First-principles data

| compound | space group | system | functional | remark | result |
|---|---|---|---|---|---|
| GaAl₇N₈ | No. 8 | Feᵢ, ordered alloy | DD-RSH-CAM | a lower state may be missing; this method missed its lab check on levels | zero phonon line (hole capture at charge +1) 3.02 eV; relaxation energy (hole capture at charge +1) 0.78 eV; mean phonon energy (hole capture at charge +1) 90 meV; lower bound on the Huang Rhys factor (hole capture at charge +1) 8.6; classical barrier to nonradiative capture (hole capture at charge +1) 1.61 eV; emission peak if radiative (hole capture at charge +1) 2.24 eV |
| cubic boron arsenide | - | Co_B | HSE | this method missed its lab check on levels | zero phonon line (electron capture at charge 0) 1.28 eV; relaxation energy (electron capture at charge 0) 0.12 eV; mean phonon energy (electron capture at charge 0) 68 meV; lower bound on the Huang Rhys factor (electron capture at charge 0) 1.7; classical barrier to nonradiative capture (electron capture at charge 0) 2.88 eV; emission peak if radiative (electron capture at charge 0) 1.17 eV |